DFT results

HSE06 hybrid DFT run on ScRhGaAl₄ in P4/mmm, #123, substitutional Zn impurity at the Al site (ZnAl), 1 in every 16 substituted finished: DOS within ~0.4 eV of EF = 0.223 states/eV per atom
HSE06 hybrid DFT run on La2Ir3CuP4 in C222, Ag substituting for Ir (4-fold site), 1 in 9 finished: DOS within ~0.4 eV of EF = 0.270 states/eV per atom
DFT (PBEsol) run on Co₂Pd₂Ni₅ in C2/m, #12 finished: DOS within ~0.4 eV of EF = 1.284 states/eV per atom, spin polarization near EF = -68.14 %, G_Hill = 97.78 GPa, polycrystalline Young's modulus (Hill) = 255.6 GPa, highest zone-center phonon frequency of the computed cell = 270.4 1/cm, maximum atom-resolved spin moment = 1.872 μ_B
r2SCAN meta-GGA run on Nb3S4 in P63/m, Br substituting for S (6-fold site), 6.25% Br finished: DOS within ~0.4 eV of EF = 0.398 states/eV per atom
HSE06 hybrid DFT run on ordered Hf₀.₃₇₅Zr₀.₆₂₅N in R-3m, #166 finished: DOS within ~0.4 eV of EF = 0.259 states/eV per atom
r2SCAN+SOC run on A15 Ta₃Sn, substitutional Sb impurity at the Ta site (SbTa), 1 in every 24 substituted finished: DOS within ~0.4 eV of EF = 0.725 states/eV per atom
DFT (PBEsol) run on Ta2TiCr3P3 in Amm2 finished: DOS within ~0.4 eV of EF = 0.595 states/eV per atom, G_Hill = 142.1 GPa, polycrystalline Young's modulus (Hill) = 358.7 GPa, highest zone-center phonon frequency of the computed cell = 454.9 1/cm, mixing enthalpy with respect to P-62m TaCrP and P-62m TiCrP = -19.60 meV/atom, Poisson's ratio (Voigt–Reuss–Hill average) = 0.262
DFT (PBEsol) run on Zr₂Cu₂Ga₃ in P2₁/m, #11, neutral H interstitial (Hᵢ), 28-atom simulation cell (remark: doubtful: the average over energy may be far from the value at the Fermi level itself, and can even change the other way) finished: DOS within ~0.4 eV of EF = 0.324 states/eV per atom
r2SCAN+SOC run on La₃Pd in Cmcm, #63, neutral Pd vacancy (VPd), 24-atom simulation cell finished: DOS within ~0.4 eV of EF = 1.325 states/eV per atom
r2SCAN meta-GGA run on Y₆RuGa₂ in P31m, #157 (remark: doubtful: the average over energy may be far from the value at the Fermi level itself, and can even change the other way) finished: DOS within ~0.4 eV of EF = 0.889 states/eV per atom
HSE06 hybrid DFT run on ScNiZnAl in Imm2, #44 finished: DOS within ~0.4 eV of EF = 0.344 states/eV per atom
r2SCAN meta-GGA run on TaPd₅Al in P4/mmm, #123, neutral Al vacancy (VAl), 28-atom simulation cell finished: DOS within ~0.4 eV of EF = 0.200 states/eV per atom